[HSE06 on r²SCAN geometries] low-density a-InGaZnO₄ model with ρ = 5.53 g·cm⁻³, Ga atom (neighbours O at 1.81, 1.85, 1.85 and 1.86 Å; nearest metal Zn at 2.69 Å; 2.07 Å from the defect) at an O vacancy (charge +2; the missing O was bonded to 3 Ga and 1 Zn; nearest metals Ga at 2.1 Å, Zn at 2.3 Å, Ga at 2.4 Å, Ga at 2.4 Å and Ga at 3.1 Å) (remark: such values missed their lab check; a learned potential made the glass): ⁷¹Ga quadrupole coupling C_Q (eQV_zz/h) = -10.1 MHz, quadrupole asymmetry parameter η = 0.67